Simulation summary

GGA-PBEsol gives Zr8V (I4/mmm) (remark: not the ground state; doubtful) a lowest optical phonon at the zone centre (negative if imaginary) of -28.89 cm⁻¹. PET-OMAD-S (machine-learned potential) gives Mg3Pb4S3Se4 (R3m, rhombohedral) a lowest optical phonon at the zone centre (negative if imaginary) of 26.24 cm⁻¹. GGA-PBEsol gives MgY3Sn2 (P4/mmm, tetragonal) a lowest optical phonon at the zone centre (negative if imaginary) of 58.42 cm⁻¹. GGA-PBEsol predicts that Sr2LuNbO6 (C2/m, monoclinic) has a lowest optical phonon at the zone centre (negative if imaginary) of 70.88 cm⁻¹, a mean electronic relative permittivity of 4.777 and a long-wavelength refractive index (mean over directions) of 2.186.